Simulation summary

rhombohedral Mg2SnS (R-3m)
functional: r2SCAN
mean Bader basin volume (Mg): 6.4 Å³
mean Bader basin volume (Sn): 40.8 Å³
mean Bader basin volume (S): 30.5 Å³

RbPmMgBr6 (P-31c)
functional: r2SCAN+rVV10
mean Bader basin volume (Rb): 29.6 Å³
mean Bader basin volume (Pm): 18.9 Å³
mean Bader basin volume (Mg): 6.0 Å³
mean Bader basin volume (Br): 43.1 Å³

hexagonal LiRhCu6 (P-6m2)
functional: r2SCAN
mean Bader basin volume (Li): 3.1 Å³
mean Bader basin volume (Rh): 15.8 Å³
mean Bader basin volume (Cu): 12.8 Å³

triclinic MgMn8Si10O30 (P1)
functional: r2SCAN+U
mean Bader basin volume (Mg): 5.3 Å³
mean Bader basin volume (Mn): 9.9 Å³
mean Bader basin volume (Si): 2.8 Å³
mean Bader basin volume (O): 15.1 Å³

CrP4O11 (P-1)
functional: r2SCAN+U
mean Bader basin volume (Cr): 10.6 Å³
mean Bader basin volume (P): 2.9 Å³
mean Bader basin volume (O): 16.7 Å³

tetragonal YNb2Co2 (I4/mmm)
functional: r2SCAN
mean Bader basin volume (Y): 15.8 Å³
mean Bader basin volume (Nb): 17.1 Å³
mean Bader basin volume (Co): 19.4 Å³

cubic Ra2PtThO6 (Fm-3m)
functional: r2SCAN
mean Bader basin volume (Ra): 25.7 Å³
mean Bader basin volume (Pt): 12.4 Å³
mean Bader basin volume (Th): 16.8 Å³
mean Bader basin volume (O): 13.2 Å³

monoclinic TiCr (P21/m)
functional: r2SCAN
mean Bader basin volume (Ti): 12.1 Å³
mean Bader basin volume (Cr): 17.6 Å³

tetragonal LaY3Mg2 (P4/mmm)
functional: r2SCAN
mean Bader basin volume (La): 37.3 Å³
mean Bader basin volume (Y): 27.5 Å³
mean Bader basin volume (Mg): 31.2 Å³

tetragonal CaSnS2F (P4/nmm)
functional: r2SCAN+rVV10
mean Bader basin volume (Ca): 12.0 Å³
mean Bader basin volume (Sn): 18.9 Å³
mean Bader basin volume (S): 28.0 Å³
mean Bader basin volume (F): 12.2 Å³

monoclinic Sr5Al2Sn5 (C2/m)
functional: r2SCAN
mean Bader basin volume (Sr): 21.7 Å³
mean Bader basin volume (Al): 21.4 Å³
mean Bader basin volume (Sn): 47.3 Å³

SrSnTe2 (P4/mmm)
functional: r2SCAN+rVV10
mean Bader basin volume (Sr): 19.8 Å³
mean Bader basin volume (Sn): 27.7 Å³
mean Bader basin volume (Te): 45.4 Å³

Sr6Pd3Au (P21/m)
functional: r2SCAN
mean Bader basin volume (Sr): 26.9 Å³
mean Bader basin volume (Pd): 44.4 Å³
mean Bader basin volume (Au): 45.5 Å³

triclinic Tl2U3O8(IO3)4 (P-1)
functional: r2SCAN
mean Bader basin volume (Tl): 30.0 Å³
mean Bader basin volume (U): 14.5 Å³
mean Bader basin volume (I): 17.4 Å³
mean Bader basin volume (O): 15.8 Å³

La2BiO5 (C2)
functional: r2SCAN
mean Bader basin volume (La): 19.7 Å³
mean Bader basin volume (Bi): 19.3 Å³
mean Bader basin volume (O): 15.3 Å³

trigonal Y2CH2 (P-3m1)
functional: r2SCAN
mean Bader basin volume (Y): 14.6 Å³
mean Bader basin volume (C): 20.5 Å³
mean Bader basin volume (H): 10.1 Å³

CsScThSe5 (Cmcm)
functional: r2SCAN+rVV10
mean Bader basin volume (Cs): 36.0 Å³
mean Bader basin volume (Sc): 10.9 Å³
mean Bader basin volume (Th): 20.8 Å³
mean Bader basin volume (Se): 33.6 Å³

rhombohedral BaZn(CO3)2 (R-3)
functional: r2SCAN
mean Bader basin volume (Ba): 23.9 Å³
mean Bader basin volume (Zn): 8.6 Å³
mean Bader basin volume (C): 3.4 Å³
mean Bader basin volume (O): 14.1 Å³

KCu2IBrCl (P21/m)
functional: r2SCAN+rVV10
mean Bader basin volume (K): 21.5 Å³
mean Bader basin volume (Cu): 13.3 Å³
mean Bader basin volume (I): 42.4 Å³
mean Bader basin volume (Br): 35.0 Å³
mean Bader basin volume (Cl): 28.8 Å³

orthorhombic Hf3Ru4Ga (Pmmm)
functional: r2SCAN
mean Bader basin volume (Hf): 12.4 Å³
mean Bader basin volume (Ru): 19.4 Å³
mean Bader basin volume (Ga): 13.0 Å³

B1 gallium nitride
functional: r2SCAN
mean Bader basin volume (Ga): 7.4 Å³
mean Bader basin volume (N): 11.3 Å³

orthorhombic RbCuPuTe3 (Cmcm)
functional: r2SCAN+rVV10
mean Bader basin volume (Rb): 28.6 Å³
mean Bader basin volume (Cu): 16.4 Å³
mean Bader basin volume (Pu): 21.5 Å³
mean Bader basin volume (Te): 43.5 Å³

K2NaLiO2 (Ibam)
functional: r2SCAN
mean Bader basin volume (K): 18.7 Å³
mean Bader basin volume (Na): 7.8 Å³
mean Bader basin volume (Li): 3.2 Å³
mean Bader basin volume (O): 19.5 Å³

Ti2FeNiPt2Ga2 (P-4m2)
functional: r2SCAN
mean Bader basin volume (Ti): 9.3 Å³
mean Bader basin volume (Fe): 13.0 Å³
mean Bader basin volume (Ni): 13.3 Å³
mean Bader basin volume (Pt): 21.0 Å³
mean Bader basin volume (Ga): 12.5 Å³

orthorhombic ZrCo2Ni (Cmcm)
functional: r2SCAN
mean Bader basin volume (Zr): 12.6 Å³
mean Bader basin volume (Co): 13.3 Å³
mean Bader basin volume (Ni): 14.0 Å³

orthorhombic Ni9AlB8 (Cmcm)
functional: r2SCAN
mean Bader basin volume (Ni): 10.1 Å³
mean Bader basin volume (Al): 6.8 Å³
mean Bader basin volume (B): 6.8 Å³

tetragonal Mg4GaSn2 (I4/mmm)
functional: r2SCAN
mean Bader basin volume (Mg): 8.2 Å³
mean Bader basin volume (Ga): 36.7 Å³
mean Bader basin volume (Sn): 47.5 Å³

BaPtIn2Sn (I4mm)
functional: r2SCAN
mean Bader basin volume (Ba): 27.5 Å³
mean Bader basin volume (Pt): 29.1 Å³
mean Bader basin volume (In): 24.0 Å³
mean Bader basin volume (Sn): 30.9 Å³

orthorhombic C4H4CdN10 (Pbcn)
functional: r2SCAN+rVV10
mean Bader basin volume (Cd): 15.9 Å³
mean Bader basin volume (C): 5.0 Å³
mean Bader basin volume (N): 13.9 Å³
mean Bader basin volume (H): 3.2 Å³

monoclinic barium diselenide (C2/c)
functional: r2SCAN+rVV10
mean Bader basin volume (Ba): 27.8 Å³
mean Bader basin volume (Se): 35.6 Å³

rhombohedral Sc2NiZn3 (R-3m)
functional: r2SCAN
mean Bader basin volume (Sc): 11.9 Å³
mean Bader basin volume (Ni): 18.0 Å³
mean Bader basin volume (Zn): 17.3 Å³

monoclinic Na3YNp2S6 (C2/m)
functional: r2SCAN
mean Bader basin volume (Na): 9.5 Å³
mean Bader basin volume (Y): 14.6 Å³
mean Bader basin volume (Np): 20.9 Å³
mean Bader basin volume (S): 33.1 Å³